Computed values

Fm-3m CaTe(100) on Pm-3m BaSnO3(110), fit 2
functional: r2SCAN+rVV10 with HSE06 band edges
valence band offset ΔEv (positive if lower in BaSnO3): 2.71 eV
conduction band offset ΔEc (positive if lower in BaSnO3): 2.15 eV